First-principles data

| compound | symmetry | system | method | remark | result |
|---|---|---|---|---|---|
| reaction Rh(MeCp)(chd)* → Rh(cyclo[C(CH2)CHCHCHCH])(chd)* + H* on Rh(211) precovered with 11.2 H per nm² | - | 1.78 nm² cell, chd: 1,3-cyclohexadiene | harmonic transition-state theory on r²SCAN+rVV10//rev-vdW-DF2 | the same calculation in rev-vdW-DF2 missed its lab check on clean surfaces' barriers; an adsorbate's ring lies on the surface, and has nearly left its metal; the saddle has no imaginary mode on a rigid slab; the slab's lower magnetic state isn't used; may be too fast, as any rise to the separated fragments isn't counted | log10 of the forward rate constant in s⁻¹ at 200 °C 5.8; log10 of the forward rate constant in s⁻¹ at 300 °C 6.9; log10 of the forward rate constant in s⁻¹ at 400 °C 7.7 |
| outward S migration at the Al-terminated (110) surface of TiAl in its γ phase | - | indices of the four-atom cell, 1.5 S atoms/nm², from its most stable site up to 2.15 Å deep to that on the surface | r²SCAN+rVV10 on rescaled rev-vdW-DF2 geometries | not checked against measurements; the slab may have a lower magnetic state; metastable, as a structure with a displaced host atom lies lower; the saddle leads to a state with a displaced host atom | zero-point-exclusive overall barrier height 0.99 eV |
| zirconia | P21/c | baddeleyite structure, axes a < b < c, β = 99°, in tension along [010], other stresses relaxed | r2SCAN meta-GGA | - | Cauchy stress at 11.2% tensile strain 25.4 GPa; Cauchy stress at 11.6% tensile strain 25.3 GPa; Cauchy stress at 11.9% tensile strain 24.1 GPa |
| an extra K atom in amorphous TaC | - | relaxed from the largest voids, mean over sites | r2SCAN meta-GGA | this method missed its lab check; a learned potential made the glass; the glass settled further at some sites; other atoms move most in some hops; single hops understate the barrier to diffusion | min Em (single hop) 2.31 eV |